r2SCAN meta-GGA gives the (010) surface of arsenopyrite-type FeAsTe (9.1 Å thick) an E_surf of 1.05 J m-2.